Simulation summary

## Rh₂CuGa [Fm3̄m]
rev-vdW-DF2 results
cell volume per atom: 13.4 A^3/atom

## Li₂MnSnSe₄ [I4̄], biaxial ε∥ = +3%, (001) plane
SevenNet-l3i5 (machine-learned potential) results
cell volume per atom: 26.7 A^3/atom